Simulation summary

CoIrPt4 in No. 12 by HSE06 (remark: doubtful) → energy of mixing from IrPt2 and CoPt2 in the Immm structure -62.42 meV/atom